[harmonic transition-state theory on RPBE//rev-vdW-DF2] surface reaction SiH2I2_ad → SiHI2_ad + H_ad on Si-terminated Mo3Si(110) in the presence of 7.4 coadsorbed Br per nm², supercell area of 1.35 nm² (remark: the layer rearranges into a higher form than its reference, and a lower one may exist; any barrier to entering the layer is left out; only an estimate, as no saddle converged): log10 of the reactive sticking coefficient at 300 °C, neglecting site blocking by the layer = -25.0